monoclinic P21/c ZrO$_2$, in-plane lattice fixed to the polar phase's (111) plane at -3% biaxial strain, most stable orientation of this phase; HSE06 on r2SCAN+rVV10 geometries (remark: not checked against measurements); energy relative to the polar Pca21 film -9.3 meV per formula unit
bare W(110), reaction HfI4 → HfI3* + I* at a full inhibitor layer of acetic acid (bound by AcOH → C2H3O2* + ½ H2; 7.4 per nm²), less one molecule per cell,, 1.48 nm² cell, gas at 10 Pa; transition-state theory on r2SCAN+rVV10 (remark: not checked against measurements; the inhibitors move aside, over an unknown barrier; with estimated vibrations); Arrhenius activation energy of the reaction from the adsorbed state (250 °C) 1.50 eV; log10 of the prefactor of the reaction from the adsorbed state in s⁻¹ (250 °C) 12.1; log10 of the rate constant of the reaction from the adsorbed state in s⁻¹ (250 °C) -2.3; log10 of the reverse rate constant in s⁻¹ (250 °C) 11.5; log10 of the forward rate per site in s⁻¹, ignoring the reverse reaction (250 °C) -12.0